| Crystal | Space group | System | Functional | Remark | Result |
|---|---|---|---|---|---|
| Zn2CrAl3O8 | #166 | - | r2SCAN meta-GGA | doubtful | hole effective mass (harmonic mean over directions) 4.771 m₀ |
| MgCo2 | #227 | ↑↑↓↓ spin order | r2SCAN meta-GGA | doubtful | energy relative to the state initialized with parallel spins 366.6 meV per Co atom |